We ran vdW-DF-cx on the Fe-Co-Zn compound FeCo2Zn [Fm-3m] and found that its formation energy per atom is -0.04 eV/atom.
When LaZn2Ga3 [P6/mmm] is calculated with MACE-MPA-0 (machine-learned potential), the formation energy per atom is -0.35 eV/atom.
When the La-Pt-Cd compound LaPt2Cd2 [I4/mmm] is calculated with rev-vdW-DF2 (remark: doubtful: it includes the strain energy of another functional's geometry), the formation energy per atom is -0.71 eV/atom.
We ran DFT-PBEsol on Zr4Rh4Bi3Sb (zirconium rhodium bismuth antimonide) [P-43m] and found that its formation energy per atom is -0.81 eV/atom.
We ran DFT-HSE06 on Ca2AlNO2 [Cmc2_1] and found that its formation energy per atom is -2.36 eV/atom.
We ran DFT-HSE06 on BeZnPb2As4 [I-4] and found that its formation energy per atom is -0.10 eV/atom.
When CdHgSnSiBi4 [I-4] is calculated with DFT-HSE06, the formation energy per atom is 0.14 eV/atom.
We ran SevenNet-0 (machine-learned potential) on KGaO2 (potassium gallium oxide) [I-42d] and found that its formation energy per atom is -1.88 eV/atom.
When the Cr-Co-Al compound Cr2CoAl3 [P4/mmm] is calculated with DFT-r2SCAN (remark: not the ground state), the formation energy per atom is -0.24 eV/atom.
When GaAlP2 (gallium aluminum phosphide) [Pmn2_1] is calculated with PET-OMat-S (machine-learned potential), the formation energy per atom is -0.52 eV/atom.
When TmBi2O4I [P4/mmm] is calculated with DFT-r2SCAN, the formation energy per atom is -2.05 eV/atom.
When La3Zn2Si (lanthanum zinc silicide) [Cmmm] is calculated with DFT-r2SCAN, the formation energy per atom is -0.44 eV/atom.
When Ta2W2Ir [I4/mmm] is calculated with optB88-vdW, the formation energy per atom is -0.23 eV/atom.
When YInSc2Ga2N6 [Cm] is calculated with DFT-HSE06, the formation energy per atom is -0.93 eV/atom.
When HgZn3S2Se2 [Cmm2] is calculated with r²SCAN+D3(BJ) (remark: doubtful: it includes the strain energy of another functional's geometry), the formation energy per atom is -0.74 eV/atom.
We ran DFT-PBEsol on B2PSb [R3m] and found that its formation energy per atom is 0.13 eV/atom.
When La2TaNbSe8 (lanthanum tantalum niobium selenide) [C2] is calculated with BEEF-vdW, the formation energy per atom is -1.17 eV/atom.
When Hf3NbC4 (hafnium niobium carbide) [Cmmm] is calculated with SOGGA, the formation energy per atom is -0.94 eV/atom.
We ran DFT (LDA) on Cd3PI3 [Pm] and found that its formation energy per atom is -0.59 eV/atom.
When Tl3TeBr [C2/m] is calculated with rVV10, the formation energy per atom is -0.52 eV/atom.
When Cd2SrWO6 [C2/m] is calculated with DFT-r2SCAN, the formation energy per atom is -2.08 eV/atom.
When the Ba-Ni-Pt compound Ba2Ni2Pt [P-3m1] is calculated with DFT-HSE06, the formation energy per atom is -0.30 eV/atom.
We ran LAK on the La-Co-Zn compound LaCoZn [P-6m2] (remark: doubtful: a missing or small moment may come from starting with too little spin, or none) and found that its formation energy per atom is 0.09 eV/atom.
When Ba2CdH6 (barium cadmium hydride) [Fm-3m] is calculated with RPA@r²SCAN, the formation energy per atom is -0.33 eV/atom.